Calculated properties

YPdPt2Ge2 (P-3m1) | r2SCAN | ε_1 at 633 nm: -2.6 | imaginary part of the relative permittivity at 633 nm: 12
Ca₂Tl₂N (No. 164) | r2SCAN | ε_1 at 633 nm: 2.2 | imaginary part of the relative permittivity at 633 nm: 11
Ba₂Ag₃Zn₄Ga (No. 115) | r2SCAN | ε_1 at 633 nm: -15 | imaginary part of the relative permittivity at 633 nm: 16
PtInBi (No. 216) | r2SCAN | ε_1 at 633 nm: -2.1 | imaginary part of the relative permittivity at 633 nm: 22
Ca₃RhC₄ (No. 12) | r2SCAN | ε_1 at 633 nm: 5.6 | imaginary part of the relative permittivity at 633 nm: 7.0
La₂Ir₃CuSb₄ (No. 115) | r2SCAN | ε_1 at 633 nm: 3.1 | imaginary part of the relative permittivity at 633 nm: 11
ScTiCoIr (F-43m) | r2SCAN | ε_1 at 633 nm: 14 | imaginary part of the relative permittivity at 633 nm: 22
TaNb₃Ir₄ (No. 51) | r2SCAN | ε_1 at 633 nm: 4.5 | imaginary part of the relative permittivity at 633 nm: 23
Mg₃Ag₄Ge (No. 139) | r2SCAN | ε_1 at 633 nm: -11 | imaginary part of the relative permittivity at 633 nm: 22
MoPdPt (No. 47) | r2SCAN | ε_1 at 633 nm: 7.1 | imaginary part of the relative permittivity at 633 nm: 34
Ta₅P₄ (No. 87) | r2SCAN | ε_1 at 633 nm: 2.9 | imaginary part of the relative permittivity at 633 nm: 18
BaPd₂SnSb (No. 11) | r2SCAN | ε_1 at 633 nm: -7.3 | imaginary part of the relative permittivity at 633 nm: 8.7
WNiPd (Cmcm) | r2SCAN | ε_1 at 633 nm: 8.6 | imaginary part of the relative permittivity at 633 nm: 30
ZrTi3Se8 (R-3m) | r2SCAN+rVV10 | ε_1 at 633 nm: -1.4 | imaginary part of the relative permittivity at 633 nm: 9.5
Rh₄PdAl₅ (No. 123) | r2SCAN | ε_1 at 633 nm: -3.4 | imaginary part of the relative permittivity at 633 nm: 12
Rh6B2P (C2/m) | r2SCAN | ε_1 at 633 nm: -5.8 | imaginary part of the relative permittivity at 633 nm: 18
ZrRh₂IrB (No. 123) | r2SCAN | ε_1 at 633 nm: 13 | imaginary part of the relative permittivity at 633 nm: 13
Cu₃Au₃Ga (No. 176) | r2SCAN | ε_1 at 633 nm: -15 | imaginary part of the relative permittivity at 633 nm: 8.0
La₂Al₃ (No. 64) | r2SCAN | ε_1 at 633 nm: 0.04 | imaginary part of the relative permittivity at 633 nm: 25
Ti₃Ni₅P₄ (No. 6) | r2SCAN | ε_1 at 633 nm: 6.6 | imaginary part of the relative permittivity at 633 nm: 20
Sc₆RhAu₅ (No. 65) | r2SCAN | ε_1 at 633 nm: -3.6 | imaginary part of the relative permittivity at 633 nm: 5.7
SmRu₃B₂ (No. 191) | r2SCAN | ε_1 at 633 nm: -2.2 | imaginary part of the relative permittivity at 633 nm: 15
Ca₂Pd₃Zn (No. 166) | r2SCAN | ε_1 at 633 nm: -8.0 | imaginary part of the relative permittivity at 633 nm: 14
Ca₂YMgSe₄ (No. 10) | r2SCAN | ε_1 at 633 nm: 2.9 | imaginary part of the relative permittivity at 633 nm: 0.85
La₄MgIn₃ (No. 139) | r2SCAN | ε_1 at 633 nm: -0.66 | imaginary part of the relative permittivity at 633 nm: 21
LaCu₄Si₃ (No. 123) | r2SCAN | ε_1 at 633 nm: -1.1 | imaginary part of the relative permittivity at 633 nm: 8.4
Pt₂AuGe₄ (No. 12) | r2SCAN | ε_1 at 633 nm: -8.4 | imaginary part of the relative permittivity at 633 nm: 22
RbZn₃F₉ (No. 191) | r2SCAN | ε_1 at 633 nm: -0.38 | imaginary part of the relative permittivity at 633 nm: 1.4
Ag₂Au₃Zn₆ (No. 65) | r2SCAN | ε_1 at 633 nm: -18 | imaginary part of the relative permittivity at 633 nm: 20
Mg8Bi (I4/mmm) | r2SCAN | ε_1 at 633 nm: -25 | imaginary part of the relative permittivity at 633 nm: 15
SrLa₃Al₂ (No. 26) | r2SCAN | ε_1 at 633 nm: -3.7 | imaginary part of the relative permittivity at 633 nm: 21
LiPaPt6 (P4/mmm) | r2SCAN | ε_1 at 633 nm: 8.7 | imaginary part of the relative permittivity at 633 nm: 23